According to DD-PBE0 on HSE06 geometries, the complex formed by Ge on the Zr site and Cl on the O site in m-zirconium dioxide (charge 0, spin 1/2, on the O site with 3 Zr at a mean 2.09 Å, about C1 symmetry, nucleus: Zr with 6 O at 2.05 to 2.24 Å and 1 Cl at 2.44 Å, 4.57 Å from the atom with the most spin) (remark: this charge is never the stable one; the isotropic part lacks core polarization) has an anisotropic component (A∥ − A_iso)/2 of the ⁹¹Zr hyperfine tensor of -2.11 MHz.

According to PBEsol on HSE06 geometries, the complex formed by Ta on the Hf site and F on the O site in HZO in #7 (polar orthorhombic phase, Hf and Zr in alternate (001) planes, charge -1, spin 1/2, on the O site with 2 Hf and 2 Zr at a mean 2.19 Å, about C1 symmetry, nucleus: Zr with 7 O at 2.04 to 2.31 Å, 3.17 Å from the atom with the most spin) (remark: hardly checked against measurements for such a metal; this charge is never the stable one; the isotropic part lacks core polarization) has an anisotropic component (A∥ − A_iso)/2 of the ⁹¹Zr hyperfine tensor of -5.65 MHz.